Co$_2$AlSi$_2$ (01$\bar{1}$1) [P$\bar{3}$m1] on IrGe$_4$ (10$\bar{1}$1) [P3$_1$21]; r2SCAN+rVV10; work of separation: 2.25 J/m²; shortest distance across: 2.32 Å; contact potential: 0.177 eV
PtSb (10$\bar{1}$0) [P6$_3$/mmc]/Cu$_2$S (100) [P4$_3$2$_1$2]; r2SCAN+rVV10 with HSE06 band edges (remark: this method failed a lab check: a barrier's change between two metals on one substrate); electron barrier: 0.612 eV; hole barrier: 0.705 eV
Co on amorphous SiO2; r2SCAN (remark: a learned potential made the glass); effective work function: 4.23 eV; work function of the parted electrode: 4.46 eV; unrelaxed work of separation: 0.942 J/m²
YInO$_3$ (11$\bar{2}$0) [P6$_3$cm] on Nb$_2$Se$_9$ (010) [P$\bar{1}$]; r2SCAN+rVV10; work of separation: 0.776 J/m²; shortest distance across: 1.75 Å; interface dipole: -1.13 eV
Er$_3$Si$_5$/Si (111) interface, with Au segregation; r2SCAN with HSE06 band edges (remark: this method failed a lab check: a barrier's change on adding atoms; 4f levels left out); electron barrier: 0.193 eV; hole barrier: 0.926 eV
Sr$_2$Nb$_5$O$_9$ (001) [P4/mmm] on CaF$_2$ (110) [Fm$\bar{3}$m]; r2SCAN+rVV10 (remark: this method failed a lab check: work of separation); work of separation: 0.838 J/m²
Pmn21 Cu2ZnSiS4(010) on Fm-3m GeTe(111); r2SCAN+rVV10 with HSE06 band edges; valence offset (film less substrate): -1.31 eV; conduction offset (film less substrate): 1.11 eV
TaN (10$\bar{1}$0) [P$\bar{6}$2m] on Ta$_3$N$_5$ (001) [Cmcm]; r2SCAN+rVV10; shortest distance across: 2.00 Å